First-principles data

At the DFT-r2SCAN level, an O atom (neighbours Ga at 1.84 Å (which has 4 O), Zn at 1.88 Å (3 O), In at 2.15 Å (5 O); 2.98 Å from the defect) at an O vacancy (charge +2; the missing O was bonded to 1 In, 1 Ga and 1 Zn; nearest metals In at 2.2 Å, Zn at 2.2 Å, Ga at 2.8 Å, Zn at 3.1 Å and In at 3.5 Å) in low-density amorphous structure of InGaZnO4 at 5.24 grams per cubic centimetre (remark: such values missed their lab check; a learned potential made the glass; includes a lasting rearrangement of the glass) shows a quadrupole coupling C_Q of ¹⁷O of 5.87 MHz and a field-gradient asymmetry η of 0.31.